TASK predicts that an interstitial O defect in the near-interface region of a SiO2/4H-SiC(11-20) stack (0.8 Å into the amorphous SiO2 from interface 1, bonded to 2 Si at charge 0, bonded to 2 Si at charge -2) (remark: one site in one model; includes a wider rearrangement of the stack; its rebonding leaves an atom further out short of a bond; the defect moves or rebonds away from this site; not converged with the cell's size; its depth differs with its charge; the same calculation in HSE06 missed its lab check) has a spacing of the (q/q−1) and (q+1/q) charge transition levels, U_eff = ε(q/q−1) − ε(q+1/q), at q = -1 of 0.77 eV.